Within ωB97M-V//ωB97X-D3(BJ), the gas-phase dissociative electron attachment e⁻ + SnH2Cl → SnH2 + Cl⁻ (remark: not checked against measurements) is found to have a thermochemical threshold at 0 K of -0.73 eV.
Within r2SCAN on HSE06 geometries, Ge on N's site in wurtzite AlN [P63mc] (charge 0, spin 1/2, about C1 symmetry, nucleus: Al with 4 N at 1.87 to 1.90 Å, 4.83 Å from the atom with the most spin) (remark: the sign means little, as η is near 1) is found to have a ²⁷Al nuclear quadrupole coupling constant (NQCC) of 2.18 MHz.
the hcp Ru(0001) / B20 PdAl(001) junction (bottom-to-top order, 15:4 surface-cell match, maximum strain 1%, 7° twist between close-packed rows of successive crystals) was studied in r2SCAN (remark: this method missed its lab check; an idealized interface), where its Wad (PdAl on Ru) equals 2.98 J m⁻².
Within rev-vdW-DF2, an ordered monolayer of the thiol C8H18S (R-SH → RS* + H*, R = octyl, H* on a surface anion) on bare wurtzite ZnO(10-10) (remark: this kind of calculation missed its lab check) is found to have a molecular areal density of lowest energy per molecule (candidates 2.98, 3.98 and 4.47) of 2.98 molecules/nm².